Within r2SCAN+rVV10, NaBi<sub>2</sub>OS<sub>2</sub>Cl (P4/nmm, #129) is found to have a density of 6.07 g/cm³, an energy above competing phases of 7 meV/atom and a cohesive energy of 3.53 eV/atom.

Within r2SCAN meta-GGA, MgPtMoO<sub>6</sub> (P312, #149) is found to have a density of 6.82 g/cm³, an energy above competing phases of 142 meV/atom and a cohesive energy of 5.07 eV/atom.

W<sub>7</sub>Mo (Im-3m, #229) was studied in r2SCAN meta-GGA, where its density equals 18.06 g/cm³, its energy above competing phases equals 8 meV/atom, its cohesive energy equals 7.67 eV/atom and its states at Fermi level equals 0.38 per eV per atom.

Within r2SCAN meta-GGA, GeSi<sub>2</sub>N<sub>4</sub> (Fd-3m, #227) is found to have a density of 5.00 g/cm³, an energy above competing phases of 99 meV/atom and a cohesive energy of 5.42 eV/atom.

Within r2SCAN+rVV10, Be<sub>2</sub>GeSiAs<sub>4</sub> (Cc, #9) is found to have a density of 4.53 g/cm³ and a cohesive energy of 3.87 eV/atom.

YAl<sub>3</sub>C<sub>3</sub> (Pnma, #62) was studied in r2SCAN+rVV10, where its density equals 3.92 g/cm³, its energy above competing phases equals -84 meV/atom and its cohesive energy equals 5.98 eV/atom.

Within r2SCAN meta-GGA, β1-Cu<sub>3</sub>Al is found to have a density of 7.48 g/cm³, an energy above competing phases of 17 meV/atom, a cohesive energy of 4.00 eV/atom and a states at Fermi level of 0.26 per eV per atom.

CsTh6Ga2Al5Ge2Si9 (P-6m2) was studied in r2SCAN meta-GGA, where its density equals 6.52 g/cm³, its energy above competing phases equals 31 meV/atom, its cohesive energy equals 4.86 eV/atom and its states at Fermi level equals 0.49 per eV per atom.

SrLa2ZnO5 (I4/mcm) (no spin) was studied in r2SCAN meta-GGA, where its density equals 6.36 g/cm³ and its cohesive energy equals 5.85 eV/atom.

Within r2SCAN meta-GGA, Sc<sub>3</sub>SiB<sub>6</sub> (P2/m, #10) is found to have a density of 3.44 g/cm³, an energy above competing phases of 48 meV/atom, a cohesive energy of 6.15 eV/atom and a states at Fermi level of 0.27 per eV per atom.

Ir<sub>9</sub>Zn<sub>5</sub>GaSi<sub>3</sub> (P3m1, #156) was studied in r2SCAN meta-GGA, where its density equals 15.42 g/cm³, its cohesive energy equals 5.37 eV/atom and its states at Fermi level equals 0.133 per eV per atom.

Within r2SCAN+U, CuNiVO<sub>4</sub> (P4<sub>1</sub>22, #91) is found to have a density of 5.49 g/cm³ and an energy above competing phases of 39 meV/atom.

Within r2SCAN meta-GGA, K2BeSiS4 (Fddd) is found to have a density of 2.07 g/cm³, an energy above competing phases of 6 meV/atom and a cohesive energy of 4.03 eV/atom.

FeSb<sub>2</sub> (I4/mcm, #140) was studied in r2SCAN meta-GGA, where its density equals 8.07 g/cm³, its energy above competing phases equals 247 meV/atom, its cohesive energy equals 3.00 eV/atom and its states at Fermi level equals 0.45 per eV per atom. Experimentally, FeSb2 (loellingite, Pnnm) has a density of 8.154 g/cm³ (298 K).

As<sub>2</sub>P<sub>2</sub>S<sub>7</sub> (P2<sub>1</sub>/c, #14) was studied in r2SCAN+rVV10, where its density equals 2.66 g/cm³, its energy above competing phases equals -7 meV/atom and its cohesive energy equals 3.39 eV/atom. Experiment gives As2P2S7 (phase not stated) a density of 2.61 g/cm³.

Within r2SCAN meta-GGA, Pt3Te8 (P-3m1) is found to have a density of 8.99 g/cm³, an energy above competing phases of 83 meV/atom, a cohesive energy of 3.47 eV/atom and a states at Fermi level of 0.56 per eV per atom.

Within BEEF-vdW, ErScNi (Pm, #6) is found to have a density of 7.19 g/cm³ and a states at Fermi level of 1.10 per eV per atom.

Within GGA-PBEsol, Zr<sub>7</sub>NbNi<sub>8</sub>BAs<sub>7</sub> (Pm, #6) is found to have a density of 8.29 g/cm³, an energy above competing phases of 42 meV/atom and a states at Fermi level of 0.48 per eV per atom.

Within r2SCAN+rVV10, Ba<sub>2</sub>Ca<sub>3</sub>Sb<sub>3</sub> (P6<sub>3</sub>/mcm, #193) is found to have a density of 4.32 g/cm³, an energy above competing phases of 84 meV/atom and a cohesive energy of 3.58 eV/atom.

Within r2SCAN meta-GGA, Ca<sub>3</sub>InO (Pm-3m, #221) is found to have a density of 3.63 g/cm³, an energy above competing phases of -2 meV/atom, a cohesive energy of 3.87 eV/atom and a states at Fermi level of 0.62 per eV per atom.

CaLaPd2 (Pmc21) was studied in r2SCAN meta-GGA, where its density equals 6.67 g/cm³, its energy above competing phases equals 8 meV/atom, its cohesive energy equals 4.33 eV/atom and its states at Fermi level equals 0.64 per eV per atom.

Within vdW-DF-cx, Hf<sub>2</sub>Pb<sub>2</sub>C (R-3m, #166) is found to have a density of 12.75 g/cm³, an energy above competing phases of 98 meV/atom and a states at Fermi level of 0.50 per eV per atom.

Ba<sub>2</sub>GaSbO<sub>6</sub> (Fm-3m, #225) was studied in r2SCAN meta-GGA, where its density equals 7.11 g/cm³, its energy above competing phases equals -8 meV/atom and its cohesive energy equals 5.04 eV/atom.

Ac<sub>6</sub>AsS<sub>5</sub> (P4/mmm, #123) was studied in r2SCAN meta-GGA, where its density equals 7.56 g/cm³, its energy above competing phases equals 13 meV/atom, its cohesive energy equals 5.44 eV/atom and its states at Fermi level equals 0.43 per eV per atom.